| formula | symmetry | case | expt. | functional | remark | result |
|---|---|---|---|---|---|---|
| orthorhombic AlCsSb4 | Pnma | temperature: 300 | - | Boltzmann equation in r2SCAN+rVV10 | - | direction-averaged lattice contribution to the thermal conductivity at 300 K from Boltzmann transport theory at the r2SCAN level 1.59 W/(m·K); smallest eigenvalue of the κL tensor at 300 K (r2SCAN-BTE) 0.73 W/(m·K); κL,max/κL,min at 300 K (r2SCAN, BTE) 4.44; mean fractional phonon linewidth at T = 300 K from r²SCAN Boltzmann transport calculations 0.98 %; off-diagonal fraction κOD/κL at 300 K (BTE, r2SCAN) 4.89 % |
| tetragonal AgLi2TaTe4 | P-42m | - | - | Boltzmann equation in the hybrid HSE06 | - | relative coherence contribution to the lattice thermal conductivity at 300 K (BTE, HSE06) 4.75 %; anisotropy factor κ_lat(max)/κ_lat(min) at T = 300 K from the BTE with the HSE06 hybrid functional 4.54; lattice thermal conductivity along the least conductive direction at 300 K (BTE, HSE06) 0.77 W/(m·K); HSE06 average phonon linewidth-to-frequency ratio at 300 K 4.1 %; average lattice thermal conductivity at 300 K from the Boltzmann transport equation (HSE06) 1.67 W/(m·K) |
| β-cadmium tellurite | Pnma | - | CdTeO3 (phase not stated): band gap = 3.9 eV (direct) | HSE06 | - | calculated band gap Eg 3.83 eV |
| orthorhombic Al3MgSb3Te3Zn2 | Pmn21 | - | - | r2SCAN | - | V/N 29.9 A^3/atom |
| rhombohedral ReS4TcTl2 | R3 | - | - | a learned potential, on a structure that the potential relaxed and DFT didn't | - | volume of the MLFF-optimized structure without DFT optimization 24.48 A^3/atom; MLIP formation energy (MLIP-relaxed structure, no DFT relaxation) -0.425 eV per atom; energy relative to competing phases from a machine-learning potential, on a geometry optimized with the potential but not with DFT 104 meV atom⁻¹ |
| orthorhombic nickel tantalate | Pbcn | - | - | r2SCANh | - | magnetization M 0.00 μB/atom |
| chalcopyrite As2BeSn | I-42d | - | - | HSE06 | - | calculated smallest direct band-gap energy Eg,dir 1.54 eV |
| TlNbI3Br2Cl | P1 | - | - | r2SCAN+rVV10 | - | bulk modulus B 11 GPa |
| cubic AgInTi | F-43m | - | - | r2SCAN | - | bulk modulus B 98 GPa |
| monoclinic O4SbSc | P21/c | - | - | r2SCAN | - | shear modulus G 103 GPa; Young's modulus 263 GPa |
| HoRh4B4 | P42/nmc | - | - | r2SCAN | 4f moments left out | magnetization M 0.00 μB/atom |
| trigonal Ba6CoO18Sc2Ta3 | P-3m1 | - | - | HSE06 | - | calculated Eg (with SOC) 4.04 eV |